First-principles data

[DFT (r2SCAN)] Be2Na2F7 (No. 12): n-type DOS effective mass = 11 m_0, CB effective density of states at room temperature = 8.9e+20 per cm³, effective hole mass = 8.1 m_0, effective hole mass for density of states calculations = 5.9 m_0, valence band effective density of states Nv at room temperature = 3.6e+20 per cm³, separation of the two highest valence bands in the VBM spin channel = 0.09 eV
[DFT (r2SCAN)] Tb2O5C (No. 63): n-type DOS effective mass = 1.8 m_0, CB effective density of states at room temperature = 6.2e+19 per cm³, energy of the next conduction band above the lowest one = 0.00 eV, effective hole mass = 1.7 m_0, effective hole mass for density of states calculations = 2.9 m_0, valence band effective density of states Nv at room temperature = 1.2e+20 per cm³
[r2SCAN+rVV10] Ba5SiBi2 (No. 62): n-type DOS effective mass = 1.5 m_0, CB effective density of states at room temperature = 4.7e+19 per cm³, energy of the next conduction band above the lowest one = 0.00 eV, effective hole mass = 1.2 m_0, effective hole mass for density of states calculations = 2.1 m_0, valence band effective density of states Nv at room temperature = 7.9e+19 per cm³
[r2SCAN+rVV10] UBa2Rb3S6 (No. 12): n-type DOS effective mass = 5.5 m_0, CB effective density of states at room temperature = 3.3e+20 per cm³, energy separation to the next conduction band of the same spin = 0.00 eV, absolute energy difference between the majority- and minority-spin conduction band edges = 0.48 eV, effective hole mass for density of states calculations = 19 m_0, valence band effective density of states Nv at room temperature = 2.2e+21 per cm³
[r2SCAN+rVV10] Ca2Ra2P2O (No. 139): n-type DOS effective mass = 0.38 m_0, CB effective density of states at room temperature = 6e+18 per cm³, energy of the next conduction band above the lowest one = 1.26 eV, effective hole mass = 0.43 m_0, effective hole mass for density of states calculations = 0.87 m_0, valence band effective density of states Nv at room temperature = 2e+19 per cm³
[r2SCAN+rVV10] C8H18BrNO2SZn (No. 2): n-type DOS effective mass = 4.4 m_0, CB effective density of states at room temperature = 2.3e+20 per cm³, energy of the next conduction band above the lowest one = 0.01 eV, effective hole mass = 10 m_0, effective hole mass for density of states calculations = 6.5 m_0, valence band effective density of states Nv at room temperature = 4.1e+20 per cm³
[r2SCAN+rVV10] ScTlGeCl6 (No. 149): n-type DOS effective mass = 16 m_0, CB effective density of states at room temperature = 1.6e+21 per cm³, energy of the next conduction band above the lowest one = 0.00 eV, effective hole mass = 2.7 m_0, effective hole mass for density of states calculations = 2.4 m_0, valence band effective density of states Nv at room temperature = 9.6e+19 per cm³
[r2SCAN+rVV10] C10H12BrNO3 (P21): n-type DOS effective mass = 2.9 m_0, CB effective density of states at room temperature = 1.2e+20 per cm³, energy of the next conduction band above the lowest one = 0.30 eV, effective hole mass = 12 m_0, effective hole mass for density of states calculations = 10 m_0, valence band effective density of states Nv at room temperature = 7.9e+20 per cm³